DFT results

- SnPtS2Se2 [Pm], sheet, 3 layers: HSE06@PBE (remark: doubtful) E$_{vac}$ − E$_{CBM}$ 5.23 eV
- Ge$_3$Si$_2$C(010) [Cm], 7.2-Å-thick slab: DFT-PBE E$_{vac}$ − E$_{CBM}$ 4.70 eV